TeSO6 (space group #148) (lattice parameters set to TeSeO6 values) was studied in HSE06, where its calculated band gap Eg equals 2.23 eV.